DFT results

According to HSE06, a missing O atom near the interface of SiO2 on a relaxed Si0.25Ge0.75(001) substrate (within a-SiO2, 5.4 Å beyond interface 1, first shell of 2 Si) (remark: one site in one model; shallow levels aren't counted) has a thermodynamically stable charge state for all Fermi levels in the Si0.25Ge0.75 gap of 0.00 e.